Calculated properties

LAK on r²SCAN geometries gives an In atom (bonded to 6 O; 3.68 Å from the defect) at interstitial H (charge -1; as a hydroxyl; nearest metals Ga at 2.4 Å, Zn at 2.6 Å, Ga at 2.6 Å, In at 2.7 Å and In at 2.9 Å) in InGaZnO4 (amorphous, quench rate = 3 K/ps) (remark: such values missed their lab check, which had only other elements; a learned potential made the glass; metals trap two of the electrons, and in HSE06 such forms are almost never as stable as charge +1; includes a lasting rearrangement of the glass) an indium-115 quadrupolar coupling C_Q of -210 MHz.